Ba2Mg2AlGa (Imma) by WC (remark: doubtful: it includes the strain energy of another functional's geometry) => mixing energy relative to BaMgGa and BaMgAl in the P4/nmm structure 1.756 meV/atom